compound; space group; case; functional; remark; result
LuO3; Cmcm, orthorhombic; +2% isotropic strain within the (001) plane; AM05; -; density of states N(E) averaged over approximately EF ± 0.2 eV 1.133 states/eV per atom
TaNi5; Cmmm; on the lattice of VNi5; PBEsol+SOC; -; density of states N(E) averaged over approximately EF ± 0.2 eV 0.731 states/eV per atom
ordered Hf0.5Zr0.5Ga; Amm2, orthorhombic; -; TASK; -; "density of states N(E) averaged over approximately EF ± 0.2 eV 0.456 states/eV per atom; average Fermi velocity 5.244 10⁵ m/s"
Fe2InGe; Fm-3m, cubic; -; WC; not the ground state; "density of states N(E) averaged over approximately EF ± 0.2 eV 1.463 states/eV per atom; average Fermi velocity 2.369 10⁵ m/s; degree of spin polarisation around EF -48.79 %; largest on-site spin moment 1.545 μ_B"
CaAg2In; Fm-3m, cubic; -; r2SCAN; -; "density of states N(E) averaged over approximately EF ± 0.2 eV 0.414 states/eV per atom; average Fermi velocity 8.418 10⁵ m/s"
scandium dioxide; P-1, triclinic; uniaxial strain ∥ [001]: +1%; HSE06; -; "density of states N(E) averaged over approximately EF ± 0.2 eV 0.107 states/eV per atom; strain energy per atom 0.391 meV per atom; uniaxial stress (tension positive) 1.120 GPa"
ScHfN; P3m1, trigonal; -; optB88-vdW; -; "density of states N(E) averaged over approximately EF ± 0.2 eV 0.746 states/eV per atom; average Fermi velocity 2.641 10⁵ m/s; direction-averaged ωp 3.175 eV; ħω_p,ab 3.463 eV; Drude plasma frequency for light polarized along c 2.504 eV; bulk resistivity × MFP, directional mean 15.66 10⁻¹⁶ Ω m²"
Nb2GaP; R-3m, rhombohedral; -; BLYP; -; "density of states N(E) averaged over approximately EF ± 0.2 eV 0.655 states/eV per atom; average Fermi velocity 3.796 10⁵ m/s"
molybdenum mononitride; P6_3/mmc, hexagonal; -; vdW-DF3-opt1; -; density of states N(E) averaged over approximately EF ± 0.2 eV 0.383 states/eV per atom
Pt2AuHg3; P4/mmm; at 3 GPa; BEEF-vdW; -; density of states N(E) averaged over approximately EF ± 0.2 eV 0.319 states/eV per atom
L12 Pt3In; -; -; rSCAN; -; "density of states N(E) averaged over approximately EF ± 0.2 eV 0.721 states/eV per atom; average Fermi velocity 4.214 10⁵ m/s"
Ge5C3; Cm, monoclinic; (001) biaxial strain, ε∥ = +2%, ε⊥ = 0; r2SCAN; -; "density of states N(E) averaged over approximately EF ± 0.2 eV 0.084 states/eV per atom; strain energy per atom 10.05 meV per atom; direction-averaged in-plane stress σip (positive for tension) 5.378 GPa"
BaLaNb2O6; P4/mmm, tetragonal; -; HSE06; -; density of states N(E) averaged over approximately EF ± 0.2 eV 0.295 states/eV per atom
MoAl5; P-62m; -; r2SCAN; -; "density of states N(E) averaged over approximately EF ± 0.2 eV 0.527 states/eV per atom; direction-averaged ωp 4.156 eV; ħω_p,ab 3.663 eV; Drude plasma frequency for light polarized along c 4.997 eV; bulk resistivity × MFP, directional mean 13.65 10⁻¹⁶ Ω m²; resistivity–mean free path product in the basal plane 17.92 10⁻¹⁶ Ω m²"
Ti2Ge; I4/mcm, tetragonal; -; r2SCAN+SOC; -; density of states N(E) averaged over approximately EF ± 0.2 eV 0.463 states/eV per atom
niobium monoxide; Pm-3m, cubic; -; HSE06; -; density of states N(E) averaged over approximately EF ± 0.2 eV 0.254 states/eV per atom
Ti4PdAg; Cmmm, orthorhombic; -; HSE06; -; density of states N(E) averaged over approximately EF ± 0.2 eV 0.412 states/eV per atom
Pt3Au2Cu; P-3m1, trigonal; uniaxial strain ∥ [1-100]: -0.5%; LDA; -; density of states N(E) averaged over approximately EF ± 0.2 eV 0.554 states/eV per atom
BaPtZn; P-6m2, hexagonal; -; rSCAN; -; "density of states N(E) averaged over approximately EF ± 0.2 eV 0.350 states/eV per atom; average Fermi velocity 5.779 10⁵ m/s"
TaZr3Mo3Al; R3; -; HSE06; -; density of states N(E) averaged over approximately EF ± 0.2 eV 0.735 states/eV per atom
Ca2LaC2; R-3m, rhombohedral; -; HSE12; -; density of states N(E) averaged over approximately EF ± 0.2 eV 0.992 states/eV per atom
TiMo5; Cmmm, orthorhombic; -; PBEsol; -; density of states N(E) averaged over approximately EF ± 0.2 eV 0.468 states/eV per atom
Sc3Al4Ge2; P-62m, hexagonal; lattice parameters set to Y3Al4Ge2 values; LAK; -; density of states N(E) averaged over approximately EF ± 0.2 eV 0.563 states/eV per atom
GeIrF6; R-3, rhombohedral; -; r2SCAN; -; density of states N(E) averaged over approximately EF ± 0.2 eV 0.311 states/eV per atom
Ti4CN3; Pmmm; on the lattice of Zr4CN3; HISS; -; density of states N(E) averaged over approximately EF ± 0.2 eV 0.372 states/eV per atom
LaScNi2Sn2; P-3m1, trigonal; -; WC; -; density of states N(E) averaged over approximately EF ± 0.2 eV 0.515 states/eV per atom
Ge2C; I4_1/amd, tetragonal; -; LDA; -; density of states N(E) averaged over approximately EF ± 0.2 eV 0.143 states/eV per atom
ordered Mo0.5W0.5SiC2; P3m1, trigonal; -; r2SCAN+SOC; -; density of states N(E) averaged over approximately EF ± 0.2 eV 0.409 states/eV per atom
MgFeNi2C; P4/mmm, tetragonal; -; PBEsol; -; "density of states N(E) averaged over approximately EF ± 0.2 eV 0.509 states/eV per atom; degree of spin polarisation around EF -15.09 %; Hill shear modulus 102.5 GPa; Hill-averaged Young's modulus 262.0 GPa; c11 378.2 GPa; c12 102.4 GPa"
NaGaTe2; P-3m1; -; PBEsol+D3(BJ)+SOC; -; "density of states N(E) averaged over approximately EF ± 0.2 eV 0.259 states/eV per atom; average Fermi velocity 3.251 10⁵ m/s"
IrRhZnGa; F-43m, cubic; -; HSE06; -; "density of states N(E) averaged over approximately EF ± 0.2 eV 0.192 states/eV per atom; average Fermi velocity 11.68 10⁵ m/s; Hill shear modulus 107.6 GPa; Hill-averaged Young's modulus 278.4 GPa; c11 351.0 GPa; c12 161.3 GPa"
V5Cr; P4/mmm, tetragonal; -; LDA; -; density of states N(E) averaged over approximately EF ± 0.2 eV 1.527 states/eV per atom